{"formula": "β-platinum diiodide", "sg": "P21/c", "xc": "DFT (PBEsol)", "lattice constant a [Å]": 6.743, "lattice constant b [Å]": 8.509, "lattice constant c [Å]": 6.865, "density [g/cm³]": 7.836, "mean distance to the nearest neighbour [Å]": 2.595, "β of the conventional cell [°]": 105.0, "experiment": "density = 7.65 g/cm³"}
{"formula": "SnSSe", "sg": "C2/m", "case": "sheet, 3 layers", "xc": "PBE+D3(BJ)", "ionization energy [eV]": 6.08}
{"formula": "rutile hafnia", "sg": "P42/mnm", "xc": "DFT-LDA", "remark": "doubtful: it includes the strain energy of another functional's geometry", "formation energy [eV/atom]": -3.91, "experiment": "HfO2 (phase not stated): formation enthalpy = -266 kcal/mol (298 K)"}
{"formula": "GaN (gallium(III) nitride)", "case": "(10-10) slab, film 5.6 angstroms in thickness", "xc": "HSE06@PBE", "theoretical smallest direct gap [eV]": 3.076, "experiment": "bulk GaN (P63mc): band gap = 3.36 eV (bulk)"}